Calculated properties

Au [Fm-3m], free-standing 2.05 nm diameter [110] nanowire, 55 atoms per repeat, 300 K, current along the wire by r2SCAN (remark: not checked against measurements) -> ballistic conductance 36.0 G₀, area-specific ballistic conductance G_bal/A 0.842 ×10¹⁵ S/m², conductance per unit cross section relative to bulk in the ballistic limit 0.933, conductivity relative to bulk at the same constant relaxation time 0.843
hexagonal NbSi2 (niobium disilicide) [P6222, hexagonal], free-standing [2-1-10] nanowire (d = 0.59 nm), 9 atoms per repeat, as Nb3Si6, 300 K, current along the wire by r2SCAN (remark: not checked against measurements; partly reconstructed from the ideal cut; magnetic here, unlike the bulk, perhaps spuriously; functionals differ widely on its moments; another spin state competes) -> ballistic conductance for a Fermi level shift of -0.2 eV 1.65 G₀, ballistic conductance for a Fermi level shift of -0.1 eV 2.02 G₀, ballistic conductance for a Fermi level shift of +0.1 eV 2.36 G₀, ballistic conductance for a Fermi level shift of +0.2 eV 1.17 G₀
HfSi2 [Cmcm], free-standing 1.3 nm diameter [001] nanowire, 30 atoms per repeat, as Hf10Si20, 300 K, current along the wire by PBEsol on rescaled r2SCAN geometries (remark: not checked against measurements) -> ballistic conductance 6.14 G₀, area-specific ballistic conductance G_bal/A 0.361 ×10¹⁵ S/m², conductance per unit cross section relative to bulk in the ballistic limit 0.855, conductivity relative to bulk at the same constant relaxation time 0.472
OsAl [Pm-3m], free-standing 0.96 nm diameter [100] nanowire, 16 atoms per repeat, as Al8Os8, 300 K, current along the wire by PBEsol on rescaled r2SCAN geometries (remark: not checked against measurements; partly reconstructed from the ideal cut) -> ballistic conductance for a Fermi level shift of -0.2 eV 6.04 G₀, ballistic conductance for a Fermi level shift of -0.1 eV 8.55 G₀, ballistic conductance for a Fermi level shift of +0.1 eV 10.4 G₀, ballistic conductance for a Fermi level shift of +0.2 eV 7.63 G₀
cubic CoAl (cobalt aluminide) [Pm-3m, cubic], free-standing [100] nanowire (d = 2.11 nm), 88 atoms per repeat, as Al44Co44, 300 K, current along the wire by RPBE on rescaled PBEsol geometries (remark: not checked against measurements) -> ballistic conductance for a Fermi level shift of -0.2 eV 25.5 G₀, ballistic conductance for a Fermi level shift of -0.1 eV 24.7 G₀, ballistic conductance for a Fermi level shift of +0.1 eV 25.3 G₀, ballistic conductance for a Fermi level shift of +0.2 eV 28.7 G₀
orthorhombic ZrSi2 (zirconium disilicide) [Cmcm, orthorhombic], free-standing [100] nanowire (d = 0.93 nm), 15 atoms per repeat, as Zr5Si10, 300 K, current along the wire by r2SCAN (remark: not checked against measurements; partly reconstructed from the ideal cut; magnetic here, unlike the bulk, perhaps spuriously; its moments gain little, and may vanish with more k-points) -> ballistic conductance for a Fermi level shift of -0.2 eV 3.03 G₀, ballistic conductance for a Fermi level shift of -0.1 eV 1.58 G₀, ballistic conductance for a Fermi level shift of +0.1 eV 2.67 G₀, ballistic conductance for a Fermi level shift of +0.2 eV 3.60 G₀
cubic AuAl2 (purple plague) [Fm-3m, cubic], free-standing [110] nanowire (d = 0.77 nm), 11 atoms per repeat, as Al7Au4, 300 K, current along the wire by PBEsol + non-self-consistent spin-orbit coupling on rescaled r2SCAN geometries (remark: not checked against measurements) -> ballistic conductance 4.49 G₀, area-specific ballistic conductance G_bal/A 0.745 ×10¹⁵ S/m², conductance per unit cross section relative to bulk in the ballistic limit 1.12, conductivity relative to bulk at the same constant relaxation time 0.934
orthorhombic IrSi (iridium monosilicide) [Pnma, orthorhombic], free-standing [010] nanowire (d = 1.33 nm), 32 atoms per repeat, as Ir16Si16, 300 K, current along the wire by PBEsol + non-self-consistent spin-orbit coupling on rescaled r2SCAN geometries (remark: not checked against measurements) -> ballistic conductance for a Fermi level shift of -0.2 eV 9.26 G₀, ballistic conductance for a Fermi level shift of -0.1 eV 9.62 G₀, ballistic conductance for a Fermi level shift of +0.1 eV 10.9 G₀, ballistic conductance for a Fermi level shift of +0.2 eV 10.8 G₀
tetragonal W2N (ditungsten nitride) [I41/amd, tetragonal], free-standing [110] nanowire (d = 0.48 nm), 9 atoms per repeat, as W6N3, 300 K, current along the wire by PBEsol + non-self-consistent spin-orbit coupling on rescaled r2SCAN geometries (remark: not checked against measurements; partly reconstructed from the ideal cut; functionals differ widely on its moments) -> ballistic conductance 1.17 G₀, area-specific ballistic conductance G_bal/A 0.511 ×10¹⁵ S/m², conductance per unit cross section relative to bulk in the ballistic limit 0.579, conductivity relative to bulk at the same constant relaxation time 0.349
cubic NiAl (nickel monoaluminide) [Pm-3m, cubic], free-standing [111] nanowire (d = 1.92 nm), 122 atoms per repeat, as Al61Ni61, 300 K, current along the wire by r2SCAN (remark: not checked against measurements) -> ballistic conductance for a Fermi level shift of -0.2 eV 26.9 G₀, ballistic conductance for a Fermi level shift of -0.1 eV 23.7 G₀, ballistic conductance for a Fermi level shift of +0.1 eV 28.1 G₀, ballistic conductance for a Fermi level shift of +0.2 eV 29.7 G₀
hexagonal TaSi2 (tantalum disilicide) [P6222, hexagonal], free-standing [10-10] nanowire (d = 0.97 nm), 42 atoms per repeat, as Ta14Si28, 300 K, current along the wire by RPBE on rescaled r2SCAN geometries (remark: not checked against measurements; partly reconstructed from the ideal cut) -> ballistic conductance 3.05 G₀, area-specific ballistic conductance G_bal/A 0.317 ×10¹⁵ S/m², conductance per unit cross section relative to bulk in the ballistic limit 0.898, conductivity relative to bulk at the same constant relaxation time 0.514
tetragonal Ta2Si (ditantalum silicide) [I4/mcm, tetragonal], free-standing [100] nanowire (d = 0.63 nm), 12 atoms per repeat, as Ta8Si4, 300 K, current along the wire by PBEsol on rescaled r2SCAN geometries (remark: not checked against measurements) -> ballistic conductance 1.61 G₀, area-specific ballistic conductance G_bal/A 0.403 ×10¹⁵ S/m², conductance per unit cross section relative to bulk in the ballistic limit 1.02, conductivity relative to bulk at the same constant relaxation time 0.794, majority-spin fraction of the ballistic conductance 66 %